Q: What does PBE+D3(BJ) give for demicheleite-(Br) (BiSBr) (Pnma) ((100)-plane biaxial strain: -1.5%)?
A: The lowest optical phonon at the zone centre (negative if imaginary) is 28.02 cm⁻¹, the mean electronic relative permittivity is 8.860 and the long-wavelength refractive index (mean over directions) is 2.977.

Q: What does PET-OMat-S (machine-learned potential) give for LiScCoH5 (P4/nmm)?
A: The lowest optical phonon at the zone centre (negative if imaginary) is 124.8 cm⁻¹.

Task: estimate the MS2 result for a sheet of GaS.
Answer: lowest optical phonon at the zone centre (negative if imaginary) 69.38 cm⁻¹

Task: estimate the GGA-PBEsol result for RuIr2Ni (P3m1).
Answer: lowest optical phonon at the zone centre (negative if imaginary) 96.23 cm⁻¹

Q: What does SevenNet-0 (machine-learned potential) give for CoPt2NiAl4 (Pm)?
A: The lowest optical phonon at the zone centre (negative if imaginary) is 63.11 cm⁻¹.

Q: What does PBEsol+D3(BJ) give for Li4OS (P-43m)?
A: The lowest optical phonon at the zone centre (negative if imaginary) is -90.30 cm⁻¹.

Q: What does GFN1-xTB (tight binding) give for InN ((0001)-plane biaxial strain: +1.5%)?
A: The lowest optical phonon at the zone centre (negative if imaginary) is 67.51 cm⁻¹.

Task: estimate the r²SCAN result for CaF2-type NiSi2.
Answer: lowest optical phonon at the zone centre (negative if imaginary) 318.3 cm⁻¹

Task: estimate the MACE-MPA-0 (machine-learned potential) result for SnSiO4 (P-3m1).
Answer: lowest optical phonon at the zone centre (negative if imaginary) -234.0 cm⁻¹

Q: What does GGA-PBEsol give for rutile SnO2 (P42/mnm) ((001)-plane biaxial strain: +2.4%)?
A: The lowest optical phonon at the zone centre (negative if imaginary) is 123.3 cm⁻¹.

Task: estimate the rev-vdW-DF2 result for Ag2PbBiI (P3m1).
Answer: lowest optical phonon at the zone centre (negative if imaginary) 20.64 cm⁻¹

Task: estimate the MACE-MPA-0 (machine-learned potential) result for MnVPAs (P3m1).
Answer: lowest optical phonon at the zone centre (negative if imaginary) 200.8 cm⁻¹

Q: What does GGA-PBEsol give for YGaAl2N4 (P-42m) (with the lattice vectors of InGaAl2N4)?
A: The lowest optical phonon at the zone centre (negative if imaginary) is 165.9 cm⁻¹ and the mean electronic relative permittivity is 5.967.

Task: estimate the PET-OMat-S (machine-learned potential) result for PtRu3GeSi3 (Pm).
Answer: lowest optical phonon at the zone centre (negative if imaginary) 93.87 cm⁻¹

Q: What does SevenNet-0+D3(BJ) (machine-learned potential) give for ScCu3Al2O6 (C2/m)?
A: The lowest optical phonon at the zone centre (negative if imaginary) is 57.51 cm⁻¹.

Q: What does DFT-LDA give for h-BN-type MgO (at a pressure of 8 GPa)?
A: The lowest optical phonon at the zone centre (negative if imaginary) is 300.4 cm⁻¹.

Task: estimate the SevenNet-l3i5 (machine-learned potential) result for Ti2NiSi6 (Immm) (remark: doubtful: it relaxed to a cell whose proportions differ from the given one's by over 8%).
Answer: lowest optical phonon at the zone centre (negative if imaginary) 84.40 cm⁻¹

Q: What does EAM (force field) give for Ni3Ag4 (I4/mmm)?
A: The lowest optical phonon at the zone centre (negative if imaginary) is 57.75 cm⁻¹.

Q: What does GGA-PBE give for LiPN2 (I-42d) ((001)-plane biaxial strain: -1.5%)?
A: The lowest optical phonon at the zone centre (negative if imaginary) is 335.4 cm⁻¹.

Q: What does optB88-vdW give for HfSSe (P3m1)?
A: The lowest optical phonon at the zone centre (negative if imaginary) is 102.5 cm⁻¹.

Q: What does RPBE give for TiSi (Cmmm) ((001)-plane biaxial strain: +2.25%)?
A: The lowest optical phonon at the zone centre (negative if imaginary) is 120.8 cm⁻¹.

Task: estimate the GGA-PBE result for YAl5N6 (R32).
Answer: lowest optical phonon at the zone centre (negative if imaginary) -217.4 cm⁻¹, mean electronic relative permittivity 5.396, long-wavelength refractive index (mean over directions) 2.323 and birefringence (extraordinary less ordinary index) 0.164

Task: estimate the PET-OMat-S (machine-learned potential) result for Al6N5P (Cm).
Answer: lowest optical phonon at the zone centre (negative if imaginary) 136.4 cm⁻¹

Q: What does SevenNet-0+D3(BJ) (machine-learned potential) give for Mg5S4Se (Imm2)?
A: The lowest optical phonon at the zone centre (negative if imaginary) is 68.06 cm⁻¹.